First-principles data

* [Co(H2O)6]³⁺ + C3H3N2⁻ ⇌ [Co(C3H4N2)(OH)(H2O)4]²⁺ + H2O in water, ligand, in any protonation state: pyrazole: PBE0-D3(BJ)/SMD//B3LYP-D4 with 12 explicit outer waters (remark: the same calculation in ωB97M-V/SMD missed its lab check; the method's mean absolute error on like measurements is 2.2 log units) common logarithm of the equilibrium binding constant at 25 °C 19.5
* [In(H2O)6]³⁺ + C6H5O⁻ ⇌ [In(C6H5O)(H2O)5]²⁺ + H2O in water, ligand, in any protonation state: phenolate: PBE0-D3(BJ)/SMD//B3LYP-D4 with 12 explicit outer waters (remark: the same calculation in ωB97M-V/SMD missed its lab check; the method's mean absolute error on like measurements is 2.2 log units) common logarithm of the equilibrium binding constant at 25 °C 6.7
* [Al(H2O)6]³⁺ + C5H8NO2⁻ ⇌ [Al(C5H9NO2)(OH)(H2O)4]²⁺ + H2O in water, ligand, in any protonation state: L-prolinate: ωB97M-V/C-PCM//B3LYP-D4 with no outer waters (remark: the same calculation in ωB97M-V/SMD missed its lab check) common logarithm of the equilibrium binding constant at 25 °C 31.3
* the aqueous equilibrium [VF3(H2O)3] + F⁻ ⇌ [VF4(H2O)2]⁻ + H2O: ωB97M-V/C-PCM//B3LYP-D4 with no outer waters (remark: the same calculation in ωB97M-V/SMD missed its lab check) common logarithm of the equilibrium binding constant at 25 °C 14.0
* reaction of [Cu(C2H7NO)(H2O)]⁺ with C2H7NO in water to give [Cu(C2H7NO)2]⁺ and H2O, ligand, in any protonation state: ethanolamine: r2SCAN-D4/SMD//B3LYP-D4 with 12 explicit outer waters (remark: the same calculation in ωB97M-V/SMD missed its lab check; the method's mean absolute error on like measurements is 1.9 log units) common logarithm of the equilibrium binding constant at 25 °C 5.6
* the aqueous equilibrium [Sn(H2O)5]²⁺ + C3H4N2 ⇌ [Sn(C3H4N2)(H2O)3]²⁺ + 2 H2O, ligand, in any protonation state: pyrazole: PBE0-D3(BJ)/SMD//B3LYP-D4 with 12 explicit outer waters (remark: the same calculation in ωB97M-V/SMD missed its lab check; the method's mean absolute error on like measurements is 2.2 log units) common logarithm of the equilibrium binding constant at 25 °C -0.1
* the aqueous equilibrium [Zn(H2O)6]²⁺ + C3H2O4²⁻ ⇌ [Zn(C3H2O4)(H2O)4] + 2 H2O, ligand, in any protonation state: malonate: r2SCAN-D4/SMD//B3LYP-D4 with 12 explicit outer waters (remark: the same calculation in ωB97M-V/SMD missed its lab check; the method's mean absolute error on like measurements is 1.9 log units) common logarithm of the equilibrium binding constant at 25 °C 6.0
* reaction [Ru(H2O)6]³⁺ + F⁻ ⇌ [RuF(H2O)5]²⁺ + H2O in aqueous solution: ωB97M-V/C-PCM//B3LYP-D4 with no outer waters (remark: the same calculation in ωB97M-V/SMD missed its lab check) common logarithm of the equilibrium binding constant at 25 °C 28.1
* aqueous-phase conversion of [Ru(H2O)6]³⁺ to [Ru(HPO4)(H2O)5]⁺ by uptake of HPO4²⁻ and loss of H2O, ligand, in any protonation state: phosphate: r2SCAN-D4/SMD//B3LYP-D4 with no outer waters (remark: the same calculation in ωB97M-V/SMD missed its lab check; the method's mean absolute error on like measurements is 8.8 log units) common logarithm of the equilibrium binding constant at 25 °C 29.4
* [Ce(H2O)8]³⁺ + C5H7O2⁻ ⇌ [Ce(C5H7O2)(H2O)7]²⁺ + H2O in water, ligand, in any protonation state: acetylacetonate: PBE0-D3(BJ)/SMD//B3LYP-D4 with no outer waters (remark: the same calculation in ωB97M-V/SMD missed its lab check; the method's mean absolute error on like measurements is 8.8 log units) common logarithm of the equilibrium binding constant at 25 °C 13.6
* reaction of [Cu(H2O)4]⁺ with CH5N in water to give [Cu(CH5N)(H2O)3]⁺ and H2O, ligand, in any protonation state: methylamine: PBE0-D3(BJ)/SMD//B3LYP-D4 with 12 explicit outer waters (remark: the same calculation in ωB97M-V/SMD missed its lab check; the method's mean absolute error on like measurements is 2.2 log units) common logarithm of the equilibrium binding constant at 25 °C 6.3
* the aqueous equilibrium [PtCl2(H2O)2] + Cl⁻ ⇌ [PtCl3(H2O)]⁻ + H2O: LC-ωPBE-D3(BJ)/SMD//B3LYP-D4 with no outer waters (remark: the same calculation in ωB97M-V/SMD missed its lab check; the method's mean absolute error on like measurements is 8.8 log units) common logarithm of the equilibrium binding constant at 25 °C 11.4
* aqueous complex formation ([Zn(H2O)6]^2+ + HPO4^2- = [Zn(HPO4)(H2O)5] + H2O), ligand, in any protonation state: phosphate: ωB97M-V/SMD//B3LYP-D4 with no outer waters (remark: this method missed its lab check; the method's mean absolute error on like measurements is 8.1 log units) common logarithm of the equilibrium binding constant at 25 °C 12.8, standard Gibbs free energy of reaction at 25 °C -72.8 kJ mol⁻¹
* the aqueous equilibrium [Zn(NO3)(H2O)5]⁺ + NO3⁻ ⇌ [Zn(NO3)2(H2O)4] + H2O, ligand, in any protonation state: nitrate: r2SCAN-D4/SMD//B3LYP-D4 with no outer waters (remark: the same calculation in ωB97M-V/SMD missed its lab check; the method's mean absolute error on like measurements is 8.8 log units) common logarithm of the equilibrium binding constant at 25 °C 1.6
* the aqueous equilibrium [Cu(H2O)4]⁺ + C2H2N3⁻ ⇌ [Cu(C2H2N3)(H2O)] + 3 H2O, ligand, in any protonation state: 1,2,3-triazole: ωB97M-V/SMD//B3LYP-D4 with no outer waters (remark: this method missed its lab check; the method's mean absolute error on like measurements is 8.1 log units) common logarithm of the equilibrium binding constant at 25 °C 12.4, standard Gibbs free energy of reaction at 25 °C -70.9 kJ mol⁻¹
* the aqueous equilibrium [Co(NH3)5(H2O)]²⁺ + NH3 ⇌ [Co(NH3)6]²⁺ + H2O: ωB97M-V/C-PCM//B3LYP-D4 with no outer waters (remark: the same calculation in ωB97M-V/SMD missed its lab check) common logarithm of the equilibrium binding constant at 25 °C 1.0